Simulation summary

formula, space group, system, method, remark, result, lab value
hexagonal Pd3Ca2Sb, "P6_3/mmc, hexagonal", "substitutional indium on the antimony site (In_Sb), substitution level 1/6", HSE06, doubtful: it includes the strain energy of another functional's geometry, energy of substitution 0.61 eV, -
InAg4Au, -, "thin (100)-oriented layer, approximately 13 Å thick, indexed in the unit cell of the ordered structure", PBEsol, -, a-axis length 4.185 Å; unit-cell edge length b 5.751 Å; average nearest-neighbor distance ⟨d_NN⟩ 2.823 Å; out-of-plane distance between the outermost atoms 11.32 Å, -
L10 PtCo, "P4/mmm, tetragonal", -, PBEsol+DMFT, -, largest long-lived d-shell local moment in the paramagnetic state 1.401 Bohr magnetons; largest instantaneous d-shell magnetic moment 1.847 Bohr magnetons, -
MgScCu4, F-43m, -, r2SCAN+SOC, -, density of states N(E) averaged over approximately E_F ± 0.4 eV 0.480 states/eV per atom, -
ScZrRuAg, P4mm, "(110) surface, 6.7 Å film", HSE06, -, density of states N(E) averaged over approximately E_F ± 0.2 eV 0.549 states/eV per atom, -
(0 1 0)-oriented orthorhombic GaIrYLa surface, "Amm2, orthorhombic", 4.2-Å-thick slab, r2SCAN, -, density of states N(E) averaged over approximately E_F ± 0.2 eV 0.823 states/eV per atom, -
Mo4S5Se2Te, -, "Cl substituting for Se (site 2 of 2) in a sheet, 1 in 8", r2SCAN, doubtful, ionization potential 4.43 eV, -
Ca4Pd2Au, R-3m, "neutral Au-on-Pd antisite, 28-atom cell, from the pure elements", r2SCAN, -, formation energy -0.31 eV, -
HfCr3, C2/m, "Ti substituting for Hf (16-fold site), 1 in 9", r2SCAN, -, a-axis length 8.617 Å; unit-cell edge length b 4.974 Å; unit-cell edge length c 8.323 Å; average nearest-neighbor distance at the 16-coordinate dopant site 2.931 Å; change in cell volume per atom -0.809 %, -
orthorhombic Hf5C4N, "Immm, orthorhombic", -, optPBE-vdW, -, density of states N(E) averaged over approximately E_F ± 0.2 eV 0.147 states/eV per atom, -
tetragonal PdTeI, "P4_2/mmc, tetragonal", "substitutional cobalt on the palladium site (Co_Pd), substitution level 1/8", optB86b-vdW, -, density of states N(E) averaged over approximately E_F ± 0.4 eV 0.330 states/eV per atom, -
triclinic Al2Ga6N5As3, "P1, triclinic", "neutral antisite gallium on the aluminum sublattice (Ga_Al) (next to 4 N), 32-site supercell", r2SCAN, -, density of states N(E) averaged over approximately E_F ± 0.4 eV 0.043 states/eV per atom, -
monoclinic Si, "C2/m, monoclinic", -, HSE06, -, a-axis length 10.70 Å; unit-cell edge length b 3.837 Å; unit-cell edge length c 6.547 Å; ρ_calc 2.167 g/cc; average nearest-neighbor distance ⟨d_NN⟩ 2.337 Å; cell angle beta (conventional cell) 106.0 °, Si (amorphous): density = 2.3 g/cm³ (298 K)
trigonal Zn2Ni3Mn, "P-3m1, trigonal", -, MACE-MPA-0 (machine-learned potential), -, B_0 147 GPa, -
monoclinic Mo2Se3Te, "C2/m, monoclinic", "2D form, 1L nanosheet", r2SCAN, doubtful, ionization potential 5.60 eV, -
Cd2Ge2AsP3, C2, -, HSE06, doubtful: it includes the strain energy of another functional's geometry, ΔE_mix vs. I-42d CdGeP2 and I-42d CdGeAs2 3.157 meV atom⁻¹, -